DFT results

Crystal	Symmetry	Method	G0W0 onset of fast impact ionisation for electrons [eV]	Fast impact ionisation onset E_onset for holes (G₀W₀) [eV]	hot-electron lifetime 15 eV above the conduction band edge (G0W0) [fs]	Calculated G₀W₀ bandgap Eg entering the impact ionisation rates [eV]	expt.
WO₃ (tungsten trioxide)	Pbcm	G0W0 from r²SCAN	9.2	5.2	1.52	2.99	WO3 (P21/c): band gap 2.7 eV